Computed values

When triclinic C8H16N4S2 (P-1, #2) is calculated with r²SCAN+rVV10, the electron density of states mass is 6.8 m_e, the effective density of conduction states at 300 K is 4.4e+20 per cm³, the distance to the next conduction band is 0.15 eV, the hole mass is 3.8 m_e, the hole density of states mass is 7.6 m_e and the effective density of valence states at 300 K is 5.3e+20 per cm³.
We ran r²SCAN+U on rhombohedral Mg2Mn3O8 (R3m, #160) and found that its electron density of states mass is 2.0 m_e, its effective density of conduction states at 300 K is 6.9e+19 per cm³, its distance to the next conduction band of its spin is 0.13 eV, its distance to the conduction bottom of the other spin is 0.60 eV, its hole mass is 10 m_e and its hole density of states mass is 7.3 m_e.
We ran r²SCAN+rVV10 on monoclinic Tl3PrSm2Se6 (C2/m, #12) and found that its electron density of states mass is 2.5 m_e, its effective density of conduction states at 300 K is 9.7e+19 per cm³, its distance to the next conduction band is 0.21 eV, its hole mass is 0.28 m_e, its hole density of states mass is 0.29 m_e and its effective density of valence states at 300 K is 4e+18 per cm³.
We ran r²SCAN+rVV10 on triclinic C8H10F3N3O3 (P-1, #2) and found that its electron density of states mass is 6.1 m_e, its effective density of conduction states at 300 K is 3.8e+20 per cm³, its distance to the next conduction band is 0.00 eV, its hole mass is 3.1 m_e, its hole density of states mass is 4.4 m_e and its effective density of valence states at 300 K is 2.3e+20 per cm³.